crystal	space group	functional	energy above hull (E_hull) [meV atom⁻¹]	atomisation energy per atom [eV/atom]	density ρ [g/cm3]	ΔEf with SOC [eV/atom]
LaAcCrN₄	P2₁/m	DFT (r2SCAN)	51	5.59	7.02	-1.286